crystal & symmetry & system & functional & formation energy [eV per atom] & experimental value \\
\hline
Sr-Pd compound SrPd & Cmcm & - & r2SCAN meta-GGA & -0.61 & - \\
ZnSnN2 & Pmc21 & - & HSE06 hybrid DFT & 0.02 & - \\
lithium gold phosphide Li$_{2}$AuP & P6$_{3}$/mmc & - & HSEsol & -0.64 & - \\
Na2ZnSiTe4 & I-42m & - & HSEsol & -0.60 & - \\
CuMnGaS3 & Cm & - & r2SCAN meta-GGA & -0.82 & - \\
strontium lead copper oxide SrPbCu$_{2}$O$_{4}$ & Imm2 & - & r2SCAN meta-GGA & -1.39 & - \\
LaBi & Fm-3m & - & r2SCAN+rVV10 & -1.30 & formation enthalpy -53 kcal/mol, or -1.15 eV/atom (NaCl type) \\
cesium silver chloride Cs$_{2}$AgCl$_{4}$ & Cmce & - & HSEsol & -1.45 & - \\
CoFeH$_{2}$O$_{4}$ & P$\bar{1}$ & - & r2SCAN meta-GGA & -1.28 & - \\
Br$_{2}$Cl$_{3}$Cs$_{2}$Pd & I4/mmm & - & HSE06 hybrid DFT & -1.33 & - \\
Mn-Pt-Ga compound Mn$_{4}$Pt$_{5}$Ga & Amm2 & - & DFT (PBE) & -0.37 & - \\
silver manganese fluoride Ag$_{3}$MnF$_{6}$ & C2/m & - & r2SCAN+U & -1.76 & - \\
beryllium tin fluoride BeSnF$_{4}$ & P4/n & - & r2SCAN+rVV10 & -2.97 & - \\
Na2ZrCl6 & P-31m & - & HSE06+D3 & -2.07 & Na2ZrCl6 (P-3m1): formation enthalpy -1835 kJ/mol, or -2.113 eV/atom (298 K) \\
titanium zinc boride Ti$_{5}$Zn$_{4}$B$_{10}$ & P3m1 & - & DFT (PBE) & -0.72 & - \\
iron palladium telluride FePd$_{2}$Te & I4/mmm & - & r2SCAN meta-GGA & -0.03 & - \\
rubidium zinc phosphide RbZn$_{4}$P$_{3}$ & P4/mmm & - & r2SCAN meta-GGA & -0.41 & - \\
indium telluride In$_{2}$Te$_{3}$ & Cc & - & r2SCAN+rVV10 & -0.42 & In2Te3 (ZnS type, F-43m): formation enthalpy -199 kJ/mol (298 K) \\
zirconium titanium selenide Zr$_{2}$TiSe$_{6}$ & P$\bar{3}$m1 & - & r2SCAN+D4 & -1.47 & - \\
gadolinium tin selenide Gd$_{2}$SnSe$_{4}$ & Fdd2 & - & r2SCAN meta-GGA & -1.57 & - \\
TlPt2S3 & P-3m1 & - & r2SCAN meta-GGA & -0.55 & - \\
Cs3MnH5 & I4/mcm & - & r2SCAN meta-GGA & -0.26 & - \\
nickel bismuth sulfide Ni$_{3}$Bi$_{2}$S$_{2}$ & Cmcm & no spin & r2SCAN meta-GGA & -0.30 & - \\
BaCa$_{2}$MgO$_{8}$Si$_{2}$ & P$\bar{3}$ & - & HSE06 hybrid DFT & -3.10 & - \\
Zr5Sn3O & P63/mcm & - & r2SCAN meta-GGA & -1.14 & - \\
Ni-Ir-Cu-Zn compound NiIr$_{4}$Cu$_{4}$Zn & P4/n & no spin & DFT (PBE) & 0.01 & - \\
purpurite (MnO$_{4}$P) & - & - & r2SCAN+U+rVV10 & -2.31 & - \\
Br$_{3}$Hg$_{2}$I & Pmc2$_{1}$ & - & r2SCAN+rVV10 & -0.49 & - \\
cesium cadmium chloride Cs$_{3}$CdCl$_{5}$ & I4/mcm & - & r2SCAN+rVV10 & -2.05 & - \\
AgBe2C & No. 164 & - & r2SCAN meta-GGA & 0.09 & - \\
AsCuHLa & P3m1 & - & DFT (PBE) & -0.87 & - \\
AlNO$_{2}$Zr & P3m1 & - & rev-vdW-DF2 & -2.54 & - \\